First-principles data

Compound & Space group & Method & Result & measured \\
\hline
Mg36MnIr17 & P4/mmm & DFT (r2SCAN) & density 7.73 g/cm³; energy above competing phases 39 meV/atom; cohesive energy 3.78 eV/atom; states at Fermi level 0.31 per eV per atom & - \\
AgZnGaTe$_3$ & Cm, No. 8 & DFT (r2SCAN) & density 5.77 g/cm³; energy above competing phases 16 meV/atom; cohesive energy 2.73 eV/atom & - \\
Ca3BiMn4O12 & Pm & DFT (r2SCAN) & density 5.76 g/cm³; energy above competing phases 13 meV/atom; cohesive energy 5.17 eV/atom; states at Fermi level 0.12 per eV per atom & - \\
PbLaO & P4/nmm & DFT (r2SCAN) & density 8.26 g/cm³; energy above competing phases -48 meV/atom; cohesive energy 5.54 eV/atom; states at Fermi level 0.21 per eV per atom & - \\
Ta6Co16Ge7 & Fm-3m & DFT (r2SCAN) & density 11.61 g/cm³; energy above competing phases 94 meV/atom; cohesive energy 5.40 eV/atom; states at Fermi level 0.54 per eV per atom & - \\
TbTiTaO6 & Pmn21 & hybrid DFT (HSE06) & density 7.61 g/cm³; energy above competing phases 13 meV/atom & - \\
Cs$_2$TcI$_4$Cl$_2$ & I4/mmm, No. 139 & r²SCAN+rVV10 & density 4.59 g/cm³; energy above competing phases 23 meV/atom; cohesive energy 3.09 eV/atom & - \\
NaLuTe$_2$ & R$\bar{3}$m, No. 166 & r²SCAN+rVV10 & density 6.25 g/cm³; energy above competing phases -109 meV/atom; cohesive energy 4.16 eV/atom & - \\
Zr$_2$Cl & P$\bar{3}$m1, No. 164 & DFT (r2SCAN) & density 5.78 g/cm³; cohesive energy 4.85 eV/atom; states at Fermi level 0.59 per eV per atom & - \\
Gd5Ru2O12 & C2/m & DFT (r2SCAN) & density 7.59 g/cm³; energy above competing phases -27 meV/atom; cohesive energy 6.44 eV/atom & - \\
Co$_8$Ni & I4/mmm, No. 139 & DFT (r2SCAN) & density 9.04 g/cm³; energy above competing phases 18 meV/atom; cohesive energy 4.71 eV/atom; states at Fermi level 0.75 per eV per atom & - \\
Ba24Mn7AlO40 & I-4m2 & r²SCAN+U & density 5.80 g/cm³; energy above competing phases 34 meV/atom & - \\
Nb$_4$C$_3$ & R$\bar{3}$m, No. 166 & DFT (r2SCAN) & density 7.74 g/cm³; cohesive energy 7.59 eV/atom; states at Fermi level 0.257 per eV per atom & - \\
TbZrSb & I4/mmm, No. 139 & DFT (PBEsol) & density 8.42 g/cm³; energy above competing phases -51 meV/atom; states at Fermi level 0.88 per eV per atom & - \\
La$_7$In$_3$ & Immm, No. 71 & r²SCAN+rVV10 & density 6.84 g/cm³; energy above competing phases 8 meV/atom; cohesive energy 4.20 eV/atom; states at Fermi level 0.96 per eV per atom & - \\
Mg$_2$OS & Pmmn, No. 59 & DFT (r2SCAN) & density 2.90 g/cm³; energy above competing phases 68 meV/atom; cohesive energy 4.56 eV/atom & - \\
NbSiAs & P4/nmm, No. 129 & DFT (r2SCAN) & density 6.69 g/cm³; energy above competing phases -73 meV/atom; cohesive energy 5.30 eV/atom; states at Fermi level 0.17 per eV per atom & - \\
PaB$_{12}$ & Fm$\bar{3}$m, No. 225 & r²SCAN+rVV10 & density 5.70 g/cm³; energy above competing phases -61 meV/atom; cohesive energy 6.65 eV/atom; states at Fermi level 0.27 per eV per atom & - \\
Hf$_2$Ni$_4$Cu$_3$ & C2/m, No. 12 & DFT (r2SCAN) & density 11.19 g/cm³; energy above competing phases 39 meV/atom; cohesive energy 5.10 eV/atom; states at Fermi level 0.56 per eV per atom & - \\
PbLa2Se4 & I-42d & r²SCAN+rVV10 & density 7.02 g/cm³; energy above competing phases 9 meV/atom; cohesive energy 5.05 eV/atom & - \\
TeSeO$_4$ & Cc, No. 9 & r²SCAN+rVV10 & density 4.96 g/cm³; energy above competing phases -5 meV/atom; cohesive energy 3.72 eV/atom & density = 4.927 g/cm³ (X-ray diffraction) \\
AuAsSe & Pnma, No. 62 & DFT (r2SCAN) & density 7.75 g/cm³; energy above competing phases 153 meV/atom; cohesive energy 2.92 eV/atom; states at Fermi level 0.18 per eV per atom & - \\
Ag$_2$PbTe$_3$ & Imm2, No. 44 & r²SCAN+rVV10 & density 6.58 g/cm³; energy above competing phases 146 meV/atom; cohesive energy 2.88 eV/atom; states at Fermi level 0.25 per eV per atom & - \\
BaPd$_2$In$_3$ & P6/mmm, No. 191 & DFT (r2SCAN) & density 8.03 g/cm³; energy above competing phases 47 meV/atom; cohesive energy 3.51 eV/atom; states at Fermi level 0.58 per eV per atom & - \\